Simulation summary

formula  functional  remark  electron mean free path λ at 295 K, from the ρλ product and the phonon-limited resistivity [nm]  current-weighted electron mean free path at 295 K [nm]
L12 PdCu$_{3}$  PBEsol + Boltzmann transport  the same calculation in r2SCAN missed its lab check  30.6  33.3